Calculated properties

| formula | symmetry | theory | energy of formation [eV per atom] |
|---|---|---|---|
| PtNiSi2 | Pmc21 | SevenNet-0 (machine-learned potential) | -0.60 |
| CsAlBr$_{4}$ | Pnma | GGA-PBEsol | -1.65 |
| Ti$_{3}$AlO$_{6}$ | R3 | GGA-PBEsol | -2.99 |
| SnGeO4 | P2 | MACE-MPA-0 (machine-learned potential) | -1.65 |